Simulation summary

At the HISS level, substitutional C on an O site with added H near the amorphous SiO$_2$/amorphous InGaZnO$_4$ interface (1.2 Å into the amorphous SiO2 from interface 1) (remark: one site in one model; the passivant doesn't stay bonded at the defect; includes a wider rearrangement of the stack; an unsure charge correction; the same calculation in HSE06 missed its lab check) shows a transition level above valence band of amorphous InGaZnO4 (+7/+5) of 1.57 eV and a transition level above valence band of amorphous InGaZnO4 (+5/0) of 2.93 eV.